Computed values

Calculations on a nearest-neighbor F_O–Zr_Y pair in C-type yttrium oxide (charge 0, on the Y site with 6 O at 2.25 to 2.33 Å, atom: F with 3 Y at 2.25 to 2.38 Å and 2 O at 2.80 to 2.86 Å, part of the defect) with DFT-r2SCAN yield a ground-state Bader charge of F of -0.86 e. With r2SCAN on r2SCAN+rVV10 geometries, we obtain for an F atom (bonded to La of the surface; accepting 2 H bonds from O) of reacted ClF3 (split into ClF2 (on La) and F (on La)) on hydroxylated (0001) surface of hexagonal La₂O₃ with 10.0 OH groups per nm² (θ = 0.83 nm⁻²) (remark: one of several forms of this termination; the surface is metastable, as it has a lower form; other products may be lower; a little less sure, as it converged slowly) a QTAIM charge of F in the presence of the core hole, including the hole's charge of -0.02 e and a gain in QTAIM electron population of the adsorbate due to the core hole (exaggerates the charge transfer) of 0.14. With DFT-r2SCAN, we obtain for a nearest-neighbor Sn_Ge–Fᵢ pair in diamond-cubic germanium (at the measured lattice, charge +1, atom: F with 1 Ge at 1.88 Å and 1 Sn at 2.08 Å, part of the defect) a ground-state Bader charge of F of -0.78 e. With r2SCAN on r2SCAN+rVV10 geometries, we obtain for an F atom (bonded to Si, and to Hf of the surface; one of 2 alike) of intact adsorbed SiF4 on F-terminated monoclinic HfO₂(001) (7.6 bridging F/nm²) (θ = 0.95 nm⁻²) (remark: one of several forms of this termination; the surface is metastable, as it has a lower form; at best metastable, as a reacted form is lower) a ground-state Bader charge of F of -0.80 e, a QTAIM charge of F in the presence of the core hole, including the hole's charge of -0.02 e, a gain in QTAIM electron population of the adsorbate due to the core hole (exaggerates the charge transfer) of 0.17 and an initial-state F 1s CLS range over like atoms (max − min) of 0.22 eV.